Simulation summary

Crystal & Symmetry & Case & Theory & Result \\
\hline
Ti$_{2}$NO & R$\bar{3}$m & neutral nitrogen interstitial (N$_{i}$), supercell of 28 atoms & PBEsol & largest host-atom relaxation distance 0.484 Å \\
As$_{2}$Sb$_{2}$Se$_{3}$Te$_{3}$ & Cm & freestanding sheet, N = 2 layers & PBE+D3(BJ) & cleavage energy E$_{cl}$ 0.61 J m⁻² \\
gallium bismide & - & (110)-oriented film, approximately 9 Å thick, with As on the outermost Bi sites & LDA & ionization energy 4.75 eV \\
CoPtGeSi & P21 & (100) surface, 4.8 Å film & optB86b-vdW & calculated band gap E$_{g}$ 0.00 eV \\